r2SCAN+rVV10 gives MoO2Cl2 adsorbed on a full inhibitor layer of acetic acid (bound by AcOH + OH* → C2H3O2* + H2O; 3.9 per nm²) on amorphous Ta₂O₅ with 4.7 OH/nm² (1.27 nm² cell) (remark: not checked against measurements; one patch of a glass that a learned potential made; the slab has a lower form) an adsorption energy for molecular (undissociated) adsorption, negative if favorable of -1.37 eV.

r2SCAN-D4//ωB97X-D3(BJ) predicts that the gas-phase dissociative electron attachment e⁻ + 2-C5F8 → CF3CCCF2CF2⁻ (rearranged) + F (parent molecule: octafluoro-2-pentyne) (remark: not checked against measurements) has a thermochemical reaction threshold ΔE(0 K) of 2.36 eV.

r2SCAN+rVV10 gives the reaction NH2* + BuSH → SBu* + NH3 (BuSH = butanethiol) on a-Si₂N₂O (NH₂: 1.7 nm⁻², OH: 3.4 nm⁻², NH: 3.4 nm⁻²) (1.18 nm² cell) (remark: its edge-sharing tetrahedra may be unusually reactive; one patch of a glass that a learned potential made; the slab has a lower form) a length of the new Si-S bond in the product of 2.10 Å.

r2SCAN meta-GGA predicts that the Si adatom on Si-terminated I4/mmm Pt2Si(001) (ideal cut, lowest-energy termination) (remark: this method missed its lab check on pure metals' adatoms; this ideal face wouldn't be stable in equilibrium) has a barrier height for migration of 0.18 eV and an activation energy Q for diffusion, formation plus migration, at exact stoichiometry and 300 °C of 2.17 eV.

DFT (PBEsol) predicts that Dy-doped polar orthorhombic Hf₀.₅Zr₀.₅O₂ (Pca2₁) with Dy on 6.25% of cation sites and charge-compensating vacancies on 1.56% of O sites (stress-free, one quasi-random Hf15Zr15Dy2O63 cell) (remark: not checked against measurements) has a Hill bulk modulus, B_H of 207 GPa and a G_H of 99 GPa.

ωB97X-D3(BJ) predicts that gaseous InH2(OiPr) (name: dihydrido(isopropoxo)indium) has a q_Hirshfeld(In) of 0.56 e, a stockholder (Hirshfeld) charge on each H atom attached solely to the central In of -0.13 e and a sum of Hirshfeld atomic charges over the isopropoxido ligand of -0.31 e.

r2SCAN ΔSCF on r2SCAN+rVV10 geometries gives a C atom (in C4F5; bonded to F and C, and to N of the surface) of reacted hexafluorobutadiene (split into C4F5 (on N) and F (on Si)) on a-Si₃N₄ with 4.3 NH₂/nm² and 4.3 NH/nm² (coverage 0.86 per nm²) (remark: its lab check passed, but had no case like this; one small patch, and a learned potential made the glass; the surface is metastable, as it has a lower form; other products may be lower) a C 1s core ionization energy (relative to the vacuum level of the surface with no adsorbate, calibrated using one experimental peak) of 292.10 eV.

ωB97X-D3(BJ) predicts that gaseous CH⁻ (triplet, anion of: methylidyne) has a r(C-H) of 1.139 Å.

detailed balance with unit sticking on rev-vdW-DF2 predicts that SiCl₃I(ads) on PtSi(011) (b < a < c setting) with outermost Si layer (remark: this method missed its lab check on binding energies) has a log10 k_des(200 °C) in s⁻¹ of 12.3, a log10 k_des(300 °C) in s⁻¹ of 12.9 and a log10 k_des(400 °C) in s⁻¹ of 13.4.

RPBE//r2SCAN+rVV10 gives a full inhibitor layer of acetic acid (bound by AcOH → C2H3O2* + H*) on clean (001) surface of C54-type TiSi₂ (1.57 nm² cell, 3.2 molecules per nm²) (remark: r2SCAN+rVV10 missed its lab check on layers' densities and losses; the slab has a lower form) a mean reaction energy per molecule of -0.88 eV and a ΔE for re-adding the most weakly bound molecule to the layer of -0.83 eV.

r2SCAN+rVV10 gives zinc blende GaN co-doped with 25% Mg and 25% Si on the cation sites (stress-free, one quasi-random Ga24Mg12Si12N48 cell) (remark: not checked against measurements) a ΔE vs. wurtzite (B4) of 27.6 meV per formula unit.

LAK on r2SCAN geometries predicts that a Zn atom (bonded to 4 O; 3.94 Å from the defect) at an O vacancy holding one H (charge -1; as H on metal; the missing O was bonded to 3 Ga; nearest metals In at 1.6 Å, Zn at 1.7 Å, In at 2.6 Å, Ga at 2.7 Å and Zn at 3.9 Å) in amorphous In-Ga-Zn oxide (In:Ga:Zn = 1:2:1) (remark: such values missed their lab check; a learned potential made the glass; metals trap two of the electrons, and in HSE06 such forms are almost never as stable as charge +1; the sign means little, as η is near 1) has a C_Q (e²qQ/h) of ⁶⁷Zn of -23.8 MHz.

r2SCAN+rVV10 predicts that SbCl3 adsorbed on α-cristobalite SiO2(101) with 4.9 single silanols per nm² (coverage 0.61 per nm², intact) (remark: this method missed its lab check) has an energy of adsorption, negative when adsorption is favorable of -0.68 eV.

B3LYP-D4/C-PCM gives the transition state in the aqueous cleavage of the Al-O bond of AlF2(H2O)-OAl(OH)2(H2O) (a cluster model of Al2O3) by water (3 further explicit waters, in pure water, hydrolysis; at this point: Al-O breaks) an internuclear distance of the scissile Al–O bond to the leaving group of 2.815 Å and a magnitude of the unstable-mode frequency of 99 1/cm.

transition-state theory on rev-vdW-DF2//r2SCAN+rVV10 gives the reaction O-H* + Hf(NEtMe)4 → O-Hf(NEtMe)3* + HNEtMe (first ligand exchange) on monoclinic ZrO₂(1̄11) ALD starting surface with 4.5 bridging hydroxyls (OH) per nm² (1.33 nm² cell) (remark: r2SCAN+rVV10 missed its lab check on barriers; crowded by its periodic images) a base-10 logarithm of the rate constant (s⁻¹) at 100 °C, with the adsorbed state as the initial state of 11.1, a base-10 logarithm of the rate constant (s⁻¹) at 200 °C, with the adsorbed state as the initial state of 11.5, a base-10 logarithm of the rate constant (s⁻¹) at 300 °C, with the adsorbed state as the initial state of 11.7 and a base-10 logarithm of the rate constant (s⁻¹) at 400 °C, with the adsorbed state as the initial state of 11.9.

a collision-limit estimate on r2SCAN-D4//PBE0-D3(BJ) predicts that the gas-phase reaction [La(OiPr)3]2 → 2 La(OiPr)3 (remark: not checked against measurements) has a log10 of the upper limit to the high-pressure-limit rate constant (s⁻¹) at 200 °C of -1.5, a log10 of the upper limit to the high-pressure-limit rate constant (s⁻¹) at 300 °C of 2.7 and a log10 of the upper limit to the high-pressure-limit rate constant (s⁻¹) at 400 °C of 5.6.